crystal & symmetry & functional & density of states within about 0.2 eV of the Fermi level [states/eV per atom] \\
\hline
tetragonal Sc$_{3}$NiZn$_{2}$ & P4/mmm & HSE03 & 0.504 \\